α-cristobalite SiO2(101) with 2.4 OSiMe3 and 2.4 OH per nm², surface O atom (bonded to H and Si, and to Ta of the adsorbate; 3.3 Å below the adsorbate-free surface's top heavy atom) beside intact adsorbed TaCl5, coverage 0.61 per nm² / r2SCAN+rVV10 (remark: one of several forms of this termination) / oxygen–hydrogen bond length: 0.97 Å / oxygen–silicon bond length: 1.69 Å / distance from surface O to the bonded Ta atom of the adsorbate: 2.28 Å
amorphous Al₂O₃ with 7.2 OH groups/nm², surface O atom (bonded to H and Al, and to Si of the adsorbate; 0.1 Å below the adsorbate-free surface's top heavy atom) beside intact adsorbed SiH3Cl, adsorbed at a surface density of 0.90 × 10¹⁴ per cm² / r2SCAN+rVV10 (remark: one small patch, and a learned potential made the glass; the surface is metastable, as it has a lower form; a bond of the surface opens) / oxygen–hydrogen bond length: 0.96 Å / oxygen–aluminum bond length: 1.83 Å / distance from surface O to the bonded Si atom of the adsorbate: 1.92 Å